| crystal | symmetry | case | lab value | method | remark | result |
|---|---|---|---|---|---|---|
| α-elemental magnesium | - | at 4 GPa | Mg (hexagonal, P63/mmc) at ambient pressure: melting point = 922 K | r²SCAN | - | density of states within about 0.2 eV of the Fermi level 0.360 states/eV per atom; melting point 1331 K |
| WVS2Se2 | P3m1 | +1% biaxial strain in the (0001) plane | - | DFT-LDA | - | density of states within about 0.2 eV of the Fermi level 0.466 states/eV per atom; spin polarisation near the Fermi level -21.29 %; largest spin moment on one atom 0.436 μB |
| PtNiSTe | R3m | - | - | DFT-LDA | - | density of states within about 0.2 eV of the Fermi level 0.681 states/eV per atom; mean Fermi velocity 4.612 10⁵ m/s |
| hexagonal dinickel silicide | - | at 10 GPa | - | GGA-PBE | - | density of states within about 0.2 eV of the Fermi level 0.536 states/eV per atom |
| CuIn | P4/mmm, no. 123 | - | - | rSCAN | - | density of states within about 0.2 eV of the Fermi level 0.344 states/eV per atom; mean Fermi velocity 11.57 10⁵ m/s |
| PtPdSi₂ | Pmc2₁, no. 26 | uniaxial strain ε = -1% along [001] | - | r²SCAN | - | density of states within about 0.2 eV of the Fermi level 0.232 states/eV per atom; energy relative to the unstrained cell 1.011 meV/atom; uniaxial stress, positive in tension -2.191 GPa |
| B2 TiCu | - | initially CsCl-type | - | GGA-PBE | - | density of states within about 0.2 eV of the Fermi level 1.923 states/eV per atom; mean Fermi velocity 1.927 10⁵ m/s; energy relative to the P-6m2 structure -139.4 meV/atom |
| A15 V₃Ge | Pm-3n, no. 223 | - | - | MS2 | doubtful: the average over energy may be far from the value at the Fermi level itself, and can even change the other way | density of states within about 0.2 eV of the Fermi level 1.441 states/eV per atom |
| ordered Sn₀.₃₇₅Ge₀.₆₂₅ | P-43m, no. 215 | - | - | SCAN | - | density of states within about 0.2 eV of the Fermi level 0.043 states/eV per atom |
| PtNi₅ | P2/m, no. 10 | - | - | optB88-vdW | - | density of states within about 0.2 eV of the Fermi level 1.681 states/eV per atom; spin polarisation near the Fermi level -74.92 %; largest spin moment on one atom 0.697 μB |
| TaNb₂N₃ | Amm2, no. 38 | - | - | GGA-PBEsol | doubtful | density of states within about 0.2 eV of the Fermi level 0.084 states/eV per atom |
| ZrSeTe | P-6m2, no. 187 | lattice fixed to that of MoSeTe | - | vdW-DF | - | density of states within about 0.2 eV of the Fermi level 0.762 states/eV per atom |
| ordered Ta₀.₅Nb₀.₅As₀.₅P₀.₅ | Imm2, no. 44 | uniaxial strain ε = +1% along [100] | - | PW91 | doubtful | density of states within about 0.2 eV of the Fermi level 0.152 states/eV per atom |
| 4H-Ag | P63/mmc | +0.75% uniaxial strain along [1-100] | - | GGA-PBEsol | - | density of states within about 0.2 eV of the Fermi level 0.273 states/eV per atom; mean Fermi velocity 13.53 10⁵ m/s; energy relative to the unstrained cell 0.307 meV/atom; uniaxial stress, positive in tension 0.788 GPa |
| WMoN2 | P-6m2 | +1.2% shear strain between [1-100] and [0001] | - | GGA-PBEsol | - | density of states within about 0.2 eV of the Fermi level 0.429 states/eV per atom; energy relative to the unstrained cell 1.390 meV/atom; shear stress 3.646 GPa |
| HfZr₂VN₄ | Pmm2, no. 25 | uniaxial strain ε = +2.4% along [010] | - | DFT-LDA | - | density of states within about 0.2 eV of the Fermi level 0.492 states/eV per atom; spin polarisation near the Fermi level 17.68 %; largest spin moment on one atom 0.939 μB |
| ordered Zr₀.₂₅Hf₀.₇₅Si | Pmm2, no. 25 | at 6 GPa | - | vdW-DF2 | - | density of states within about 0.2 eV of the Fermi level 0.414 states/eV per atom |
| LaCu2 | P6/mmm | at 1 GPa | - | PBE+SOC | - | density of states within about 0.2 eV of the Fermi level 0.650 states/eV per atom; mean Fermi velocity 5.135 10⁵ m/s |
| NbMoSe₄ | - | atomically thin sheet, in-plane strain: +2.25%, biaxial | - | GFN1-xTB (tight binding) | - | density of states within about 0.2 eV of the Fermi level 0.790 states/eV per atom; energy relative to the unstrained cell 7.974 meV/atom; mean in-plane stress, positive in tension 1.610 N/m |
| GePbC₂ | R3m, no. 160 | - | - | rev-vdW-DF2 | - | density of states within about 0.2 eV of the Fermi level 0.376 states/eV per atom; mean Fermi velocity 4.967 10⁵ m/s |
| PbSnSe₂Te | - | atomically thin sheet | - | LDA (VWN) | doubtful: the average over energy may be far from the value at the Fermi level itself, and can even change the other way | density of states within about 0.2 eV of the Fermi level 0.481 states/eV per atom |
| iron dichloride (FeCl₂) | R-3m, no. 166 | under biaxial strain of +0.75% in the (0001) plane | unstrained FeCl2 (R-3m): ordered moment = 4.2 μB (for Fe, 4.2 K) | LDA (VWN) | - | density of states within about 0.2 eV of the Fermi level 0.871 states/eV per atom; mean Fermi velocity 1.308 10⁵ m/s; spin polarisation near the Fermi level -100 %; largest spin moment on one atom 3.496 μB |
| layered perovskite Sr₂MoO₄ | - | (001) in-plane biaxial strain of +3%, no out-of-plane cell relaxation | - | vdW-DF | - | density of states within about 0.2 eV of the Fermi level 0.494 states/eV per atom |
| BaReO₃ | Pm-3m, no. 221 | under biaxial strain of +0.5% in the (111) plane | - | GGA-PBE | - | density of states within about 0.2 eV of the Fermi level 0.613 states/eV per atom; energy relative to the unstrained cell 0.611 meV/atom; mean in-plane stress, positive in tension 1.501 GPa |
| WNbC2 | Pmm2 | - | - | PW91 | - | density of states within about 0.2 eV of the Fermi level 0.610 states/eV per atom; mean Fermi velocity 3.680 10⁵ m/s |
| RbSn₂PCl₆ | P4/mmm, no. 123 | - | - | GGA-PBEsol | - | density of states within about 0.2 eV of the Fermi level 1.396 states/eV per atom |
| CrGaF₅ | Immm, no. 71 | - | - | GGA-PBEsol | - | density of states within about 0.2 eV of the Fermi level 0.181 states/eV per atom; spin polarisation near the Fermi level 100 %; largest spin moment on one atom 3.670 μB |
| WReS₂Se₂ | P-6m2, no. 187 | under biaxial strain of +1.6% in the (11-20) plane | - | rev-vdW-DF2 | - | density of states within about 0.2 eV of the Fermi level 0.387 states/eV per atom |
| cobalt ditelluride (CoTe₂) | - | atomically thin sheet, in-plane strain: +1%, biaxial | - | AM05 | - | density of states within about 0.2 eV of the Fermi level 0.786 states/eV per atom; energy relative to the unstrained cell 1.873 meV/atom; mean in-plane stress, positive in tension 0.722 N/m |
| IrNi3Si4 | Pm | - | - | DFT-LDA | - | density of states within about 0.2 eV of the Fermi level 0.273 states/eV per atom |
| CoPdPAs | Pmm2, no. 25 | - | - | GGA-PBEsol | - | density of states within about 0.2 eV of the Fermi level 0.618 states/eV per atom |
| IrPt₃Si₄ | Pm, no. 6 | - | - | GGA-PBE | - | density of states within about 0.2 eV of the Fermi level 0.244 states/eV per atom; shear modulus (Hill average) 79.23 GPa; Young's modulus (Hill average) 208.6 GPa; Poisson's ratio (Hill average) 0.317; longitudinal speed of sound in a polycrystal 4.911 km/s; transverse speed of sound in a polycrystal 2.544 km/s |